A loss peak (mostly the Si-O stretch of OH bonded to Si) in the infrared difference spectrum (after less before, reacting groups only, field normal to the surface, 20 cm-1 line width) of the step O-SiHCl2* + H2O → O-SiHCl(OH)* + HCl (earlier: SiHCl3 binds at O-H and loses Cl as HCl) on amorphous SiO2 with 4.1 OH per nm² (1.5 nm² cell) was studied in r2SCAN+rVV10 (remark: not checked against measurements; one small patch, and a learned potential made the glass; the product may have lower forms), where its infrared intensity lost (per cell, as that of one line of the same height) equals 96 km/mol.